Simulation summary

Task: estimate the HSE06, as a correction to r2SCAN+rVV10 result for a (100) slab of smirnite (Bi2O2(TeO3)).
Answer: IP (HSE06) 5.87 eV and E_vac − E_CBM (HSE06, most stable face) 2.72 eV